First-principles data

PtIr3Mo4 (#35) was studied in r2SCAN+SOC, where its formation energy equals -0.35 eV/atom.
Within r²SCAN, In2Te2BrI (Cm) (remark: doubtful: it includes the strain energy of another functional's geometry) is found to have a formation energy of -0.69 eV/atom.
Within r²SCAN, CdAg2GeTeSe3 (#8) is found to have a formation energy of -0.32 eV/atom.
Ni5Pd (#65) was studied in PET-OMat-S (machine-learned potential), where its formation energy equals 0.02 eV/atom.
Nb5Ga (P2/m) was studied in optPBE-vdW, where its formation energy equals -0.11 eV/atom.
HfPd3Se5 (#146) was studied in HSE06, where its formation energy equals -0.48 eV/atom.
Within PET-MAD-S 1.6 (machine-learned potential), chalcopyrite MgSiN2 (#122) is found to have a formation energy of -1.36 eV/atom.
Within GGA-PBEsol, Au3Zn (I4/mmm) is found to have a formation energy of -0.13 eV/atom.